{"formula": "Cu2FeInS4", "sg": "I-42m", "xc": "r2SCAN", "Pugh ratio (K/G)": 2.97, "longitudinal elastic wave velocity (vl) [km/s]": 5.06, "transverse elastic wave velocity vt [km/s]": 2.44, "mean sound velocity vm [km/s]": 2.74, "Debye temperature [K]": 302, "lower limit of lattice thermal conductivity [W m-1 K-1]": 0.76}
{"formula": "ZrCoAu", "sg": "Cmcm", "xc": "r2SCAN", "remark": "metallic, and in good metals electrons carry most of the heat", "Pugh ratio (K/G)": 2.61, "longitudinal elastic wave velocity (vl) [km/s]": 4.46, "transverse elastic wave velocity vt [km/s]": 2.25, "mean sound velocity vm [km/s]": 2.52, "Debye temperature [K]": 293, "lower limit of lattice thermal conductivity [W m-1 K-1]": 0.76}
{"formula": "Ca2Pt3InSi4", "sg": "P-4m2", "xc": "r2SCAN", "remark": "metallic, and in good metals electrons carry most of the heat", "Pugh ratio (K/G)": 3.06, "longitudinal elastic wave velocity (vl) [km/s]": 4.64, "transverse elastic wave velocity vt [km/s]": 2.21, "mean sound velocity vm [km/s]": 2.49, "Debye temperature [K]": 281, "lower limit of lattice thermal conductivity [W m-1 K-1]": 0.73}
{"formula": "Sc2Pd2Zn3", "sg": "C2/m", "xc": "r2SCAN", "remark": "metallic, and in good metals electrons carry most of the heat", "Pugh ratio (K/G)": 2.96, "longitudinal elastic wave velocity (vl) [km/s]": 4.73, "transverse elastic wave velocity vt [km/s]": 2.28, "mean sound velocity vm [km/s]": 2.57, "Debye temperature [K]": 299, "lower limit of lattice thermal conductivity [W m-1 K-1]": 0.79}